[r²SCAN+rVV10] CoPtW2 (space group I4/mmm, No. 139), (100) facet, film thickness 3.8 Å: E_vac − EF = 4.7 eV
[AM05] Au4BaLa, slab cut parallel to the (11-20) plane, approximately 7 Å thick, indexed in the unit cell of the ordered structure: E_vac − EF = 2.8 eV
[rev-vdW-DF2] Hf2In5, slab cut parallel to the (100) plane, t ≈ 10 Å, outermost In atoms replaced with Zn: E_vac − EF = 4.1 eV
[PBEsol] GeY (space group Pnma, No. 62), (100) facet, film thickness 11.8 Å: E_vac − EF = 2.5 eV
[r²SCAN] Cu2LaP2, slab cut parallel to the (10-11) plane, approximately 12 Å thick, indexed in the unit cell of the ordered structure: E_vac − EF = 4.1 eV
[r²SCAN] Al3Cr (space group P63/mmc, No. 194), (0001) facet, film thickness 4.5 Å (remark: doubtful): E_vac − EF = 4.4 eV
[HSE06] BIr4Mg2Sc2 (space group I4/mmm, No. 139), (101) facet, film thickness 14.0 Å: E_vac − EF = 4.1 eV
[LDA] AlInMg (space group P4/nmm, No. 129), (100) facet, film thickness 9.3 Å: E_vac − EF = 4.1 eV
[TASK] CrPd2O6, sheet: E_vac − EF = 7.6 eV
[PBEsol] Ta7Cr6, (10-11) film, about 8 Å thick: E_vac − EF = 4.2 eV
[PBEsol] bcc Ta, (001) facet, film thickness 4.9 Å: E_vac − EF = 3.8 eV [measured: work function = 4.15 eV (single crystal, (001) face)]
[r²SCAN] HfCo6Zn5, (010) film, about 12 Å thick ({110} on the underlying cubic axes), with Hg for the outermost Zn (remark: doubtful): E_vac − EF = 4.6 eV
[PBEsol] Eu5Pd2 (space group C2/c, No. 15), (001) facet, film thickness 7.6 Å: E_vac − EF = 2.9 eV
[r²SCAN] Pd3Ti4V (space group P4/mmm, No. 123), (110) facet, film thickness 6.1 Å: E_vac − EF = 4.2 eV
[r²SCAN+SOC] Zr2TiNbN4 (space group P4mm), (110) surface, 11.1 Å film: E_vac − EF = 2.4 eV
[HSE12s] Nb10Ta (space group C2/m, No. 12), (110) facet, film thickness 9.6 Å: E_vac − EF = 3.5 eV